First-principles data

PBE+D3 run on Mg2ZnO3 (space group P-3m1), ε_[0001] = -3%, uniaxial finished: volume per atom = 10 Å³ per atom
r2SCAN run on Zn2SSe (space group P3m1), -3.6% biaxial strain in the (0001) plane finished: volume per atom = 20 Å³ per atom